NaGdCu6O8 (Pm-3); r2SCAN+U; formation energy: -1.35 eV atom⁻¹
Ba2Lu2O5 (Ima2); DFT-r2SCAN; κ_lat along the a axis at 300 K from the phonon Boltzmann equation in r2SCAN: 2.46 W/(m K); b-axis κ_l at T = 300 K obtained by solving the BTE with the r²SCAN functional: 2.56 W/(m K); lattice thermal conductivity κ_L in the c direction at 300 K from the phonon BTE with the r2SCAN functional: 2.68 W/(m K); Λ at κ_cum/κ_L = 0.5 (r2SCAN phonon BTE, 300 K): 47.3 nm; average lattice thermal conductivity κ_L at 300 K without isotope scattering (Boltzmann transport equation, r2SCAN): 2.57 W/(m K); four-phonon contribution to the total scattering rate of heat-carrying phonons at 300 K (BTE, r2SCAN): 8.7 %